Computed values

When Hg₂GeO₄ [No. 70] is calculated with GGA-PBE, the formation energy per atom is -0.9 eV/atom.

When SbP₆Cl₃ [No. 157] is calculated with r²SCAN+rVV10, the formation energy per atom is -0.3 eV/atom.

We ran GGA-PBE on Mg₂Nb₃B₄O₃ [No. 164] and found that its formation energy per atom is -1.5 eV/atom.

We ran r²SCAN+U on CoFe₃O₆ (cobalt iron oxide) [No. 8] and found that its formation energy per atom is -1.5 eV/atom.

When Th₄OsAs₃ (thorium osmium arsenide) [No. 129] is calculated with r²SCAN, the formation energy per atom is -1.2 eV/atom.

When Ba₂PbV₂O₈ (barium lead vanadium oxide) [No. 166] is calculated with r²SCAN, the formation energy per atom is -2.8 eV/atom.

We ran r²SCAN on Mn₃CrS₄ (manganese chromium sulfide) [No. 31] and found that its formation energy per atom is -1.0 eV/atom.

When LaIr₂B₂C [No. 139] is calculated with r²SCAN, the formation energy per atom is -0.6 eV/atom.